Computed values

gaseous MoO2Et, name: ethyldioxomolybdenum
functional: binary-encounter-Bethe (BEB) theory on Hartree-Fock orbitals with an ωB97M-V threshold
remark: not checked against measurements; Hartree-Fock's electronic state may differ from DFT's
total electron-impact ionization cross section at 10 eV: 0.115 Å²
total electron-impact ionization cross section at 12 eV: 0.350 Å²
total electron-impact ionization cross section at 15 eV: 1.15 Å²
total electron-impact ionization cross section at 20 eV: 3.45 Å²
total electron-impact ionization cross section at 30 eV: 7.18 Å²
total electron-impact ionization cross section at 50 eV: 10.6 Å²

the gas-phase dissociative electron attachment e⁻ + CHF2Cl → CHF2 + Cl⁻
functional: r²SCAN-D4//ωB97X-D3(BJ)
remark: not checked against measurements
thermochemical threshold energy at 0 K: -0.02 eV